Computed values

| Compound | Space group | Theory | Result |
|---|---|---|---|
| CrVSe3 | P21/m, No. 11 | r²SCAN | m*_DOS (electrons) 3.4 mₑ; conduction band effective density of states Nc at 300 K 1.6e+20 cm⁻³; energy offset of the next same-spin conduction band 0.05 eV; hole effective mass 1.6 mₑ; hole density-of-states effective mass 1.3 mₑ; VB effective density of states at 300 K 3.7e+19 cm⁻³ |
| K2PbGeO4 | Pmn21, No. 31 | r²SCAN | m*_DOS (electrons) 1.2 mₑ; conduction band effective density of states Nc at 300 K 3.3e+19 cm⁻³; energy offset of the second conduction band from the first 0.00 eV; hole effective mass 1.1 mₑ; hole density-of-states effective mass 5.1 mₑ; VB effective density of states at 300 K 2.9e+20 cm⁻³ |
| Cs5Br2Cl3 | C2/m, No. 12 | r2SCAN+rVV10 | m*_DOS (electrons) 0.42 mₑ; conduction band effective density of states Nc at 300 K 6.9e+18 cm⁻³; energy offset of the second conduction band from the first 0.92 eV; hole effective mass 9.6 mₑ; hole density-of-states effective mass 12 mₑ; VB effective density of states at 300 K 1.1e+21 cm⁻³ |
| GeF3 | Fm-3m, No. 225 | r²SCAN | m*_DOS (electrons) 1.3 mₑ; conduction band effective density of states Nc at 300 K 3.9e+19 cm⁻³; energy offset of the second conduction band from the first 2.58 eV; hole effective mass 1.4 mₑ; hole density-of-states effective mass 7.4 mₑ; VB effective density of states at 300 K 5e+20 cm⁻³ |
| CuRhSnS4 | Imma, No. 74 | r²SCAN | m*_DOS (electrons) 1.2 mₑ; conduction band effective density of states Nc at 300 K 3.4e+19 cm⁻³; energy offset of the second conduction band from the first 0.00 eV; hole effective mass 0.97 mₑ; hole density-of-states effective mass 1.7 mₑ; VB effective density of states at 300 K 5.7e+19 cm⁻³ |
| C5H10Cl4N3O2P3 | P-1 | r2SCAN+rVV10 | m*_DOS (electrons) 5.3 mₑ; conduction band effective density of states Nc at 300 K 3.1e+20 cm⁻³; energy offset of the second conduction band from the first 0.11 eV; hole effective mass 11 mₑ; hole density-of-states effective mass 7.8 mₑ; VB effective density of states at 300 K 5.4e+20 cm⁻³ |
| Na2CdSi2O6 | Pmn21 | r²SCAN | m*_DOS (electrons) 0.47 mₑ; conduction band effective density of states Nc at 300 K 8e+18 cm⁻³; energy offset of the second conduction band from the first 1.18 eV; hole effective mass 5.1 mₑ; hole density-of-states effective mass 6.4 mₑ; VB effective density of states at 300 K 4.1e+20 cm⁻³ |
| C14H9Cl2NO | P21, No. 4 | r2SCAN+rVV10 | m*_DOS (electrons) 6.1 mₑ; conduction band effective density of states Nc at 300 K 3.8e+20 cm⁻³; energy offset of the second conduction band from the first 0.00 eV; hole density-of-states effective mass 22 mₑ; VB effective density of states at 300 K 2.6e+21 cm⁻³; valence-band separation Ev1 − Ev2 0.00 eV |
| Er2O2(CN2) | P-3m1 | r²SCAN | m*_DOS (electrons) 0.71 mₑ; conduction band effective density of states Nc at 300 K 1.5e+19 cm⁻³; energy offset of the second conduction band from the first 1.22 eV; hole effective mass 2.9 mₑ; hole density-of-states effective mass 8.0 mₑ; VB effective density of states at 300 K 5.7e+20 cm⁻³ |
| LiO2 | Pbca, No. 61 | r²SCAN | m*_DOS (electrons) 14 mₑ; conduction band effective density of states Nc at 300 K 1.4e+21 cm⁻³; energy offset of the next same-spin conduction band 0.00 eV; hole effective mass 2.7 mₑ; hole density-of-states effective mass 4.8 mₑ; VB effective density of states at 300 K 2.7e+20 cm⁻³ |
| Na2SrCeCl8 | P2/m, No. 10 | r2SCAN+rVV10 | m*_DOS (electrons) 36 mₑ; conduction band effective density of states Nc at 300 K 5.3e+21 cm⁻³; energy offset of the second conduction band from the first 0.15 eV; hole effective mass 3.5 mₑ; hole density-of-states effective mass 7.3 mₑ; VB effective density of states at 300 K 5e+20 cm⁻³ |
| LaAsS3 | Pna21, No. 33 | r²SCAN | m*_DOS (electrons) 4.1 mₑ; conduction band effective density of states Nc at 300 K 2.1e+20 cm⁻³; energy offset of the second conduction band from the first 0.00 eV; hole effective mass 0.52 mₑ; hole density-of-states effective mass 0.49 mₑ; VB effective density of states at 300 K 8.6e+18 cm⁻³ |